Computed values

- GeSe₁₅O₃₂ (space group #8): HSE06+D3 magnetization M 0.00 μ_B/atom
- Hf₂Zr₂O (space group #123), Bᵢ: r²SCAN binding energy E_b of one inserted B atom 0.79 eV, ΔV on adding one B atom 7.5 Å3, change in total magnetic moment of the cell on adding one B atom 0.00 μ_B
- Ca3Ir (space group Pnma), neutral Ir vacancy, Ir-rich: r²SCAN formation enthalpy 1.45 eV
- Ho₂HfPt₉ (space group #123): r²SCAN incompressibility 210 GPa